DFT results

In2Se3-tet on SnSb2Te4 was studied in r²SCAN+rVV10 with HSE06 band edges, where its conduction band offset of the top layer with respect to the bottom layer equals 0.429 eV.
TiNBr on In2Se3-tet was studied in r²SCAN+rVV10 with HSE06 band edges (remark: unreliable, as it has next to no gap), where its conduction band offset of the top layer with respect to the bottom layer equals -1.057 eV.
Within r²SCAN+rVV10 with HSE06 band edges, 1L-GeSe/1L-SnSe2 (remark: unreliable, as it has next to no gap) is found to have a conduction band offset of the top layer with respect to the bottom layer of 1.336 eV.
Within r²SCAN+rVV10 with HSE06 band edges, 1L-MoSi2N4/1L-MoxW1−xTe2 (x = 0.75) is found to have a conduction band offset of the top layer with respect to the bottom layer of 0.028 eV.